DFT results

Task: estimate the r2SCAN+rVV10 result for the band of the bend of OH bonded to two Hf (the 2nd highest in wavenumber of 5 such; one mode per cell) at the reacting site after the step O-H* + TiCl4 → O-TiCl3* + HCl on hydroxylated m-HfO2(-111) (2.3 terminal OH and 2.3 μ-OH per nm²) (cell covering 1.3 square nanometres) (remark: not checked against measurements; the product may have lower forms).
Answer: infrared intensity (per cell, field normal to the surface) 2.3 km/mol

Task: estimate the PBEsol result for the band of the Ge-H stretch of GeH bonded to Ge and two Si (one mode per cell) at the reacting site before the step Br* + H* → HBr(g) (at two bonded surface atoms (Ge-Br and Ge-H)) on otherwise H-covered Si(110) (1.3 nm² cell) (remark: not checked against measurements).
Answer: infrared intensity (per cell, field normal to the surface) 8.5 km/mol

Q: What does r2SCAN+rVV10 give for the band of the Si-O stretch of OH bonded to Si (the higher in wavenumber of 2 such; one mode per cell) at the reacting site before the step O-Hf(C5H5)(NMe2)2* → O-HfH(C5H5)(NMe2)* + MeN=CH2 (earlier: HfCp(NMe2)3 binds at O-H and loses NMe2 as HNMe2) on α-cristobalite SiO2(101) slab bearing 4.9 single silanols (≡Si-OH) per square nanometer of surface (cell covering 1.6 square nanometres) (remark: not checked against measurements)?
A: The infrared intensity (per cell, field normal to the surface) is 76 km/mol.

Q: What does rev-vdW-DF2 give for the band of the skeletal bend at N bonded to two Au and two C (mixed with the rock of CH3 bonded to N; the higher in wavenumber of 2 such; one mode per cell) at the reacting site after the step SiMe3(NMe2) → SiMe3* + NMe2* on clean (111) surface of gold (cell covering 1.2 square nanometres) (remark: not checked against measurements; the real surface's full reconstruction is left out; the product may have lower forms)?
A: The infrared intensity (per cell, field normal to the surface) is 0.2 km/mol.

Task: estimate the PBEsol result for the band of the antisymmetric deformation of CH3 bonded to N (3 modes per cell) at the reacting site after the step SiMe3(NMe2) → SiMe3* + NMe2* on bare Cu(100) (1.0 nm² cell) (remark: not checked against measurements; the product may have lower forms).
Answer: infrared intensity (per cell, field normal to the surface) 3.3 km/mol

Task: estimate the r2SCAN+rVV10 result for the band of the bend of CH bonded to two C and two Mo (the 3rd highest in wavenumber of 3 such; one mode per cell) at the reacting site after the step aniline → NHPh* + H* (aniline dissociates at a bond to H) on clean (110) surface of molybdenum (cell covering 1.1 square nanometres) (remark: not checked against measurements; the product may have lower forms).
Answer: infrared intensity (per cell, field normal to the surface) 7.4 km/mol

Q: What does rev-vdW-DF2 give for the band of the wag of CH2 bonded to C and Si (mixed with the rock of CH3 bonded to C; twist of CH2 bonded to C and Si; 2 modes per cell) at the reacting site after the step O-H* + Si(nPr)Cl3 → O-Si(nPr)Cl2* + HCl on hydroxylated alpha-Al2O3 (0001) carrying 15.3 × 10¹⁴ bridging OH/cm² (cell covering 1.4 square nanometres) (remark: not checked against measurements; the product may have lower forms)?
A: The infrared intensity (per cell, field normal to the surface) is 4.8 km/mol.

Q: What does PBEsol give for the band of the bend of GeH bonded to three Si (2 modes per cell) at the reacting site after the step Si-H* + Hf(NEtMe)4 → Si-Hf(NEtMe)3* + HNEtMe on H-passivated Si0.5Ge0.5(100)-2×1 surface with one H atom per dimer atom (cell covering 1.2 square nanometres) (remark: not checked against measurements; one random arrangement of the alloy; the product may have lower forms)?
A: The infrared intensity (per cell, field normal to the surface) is 0.1 km/mol.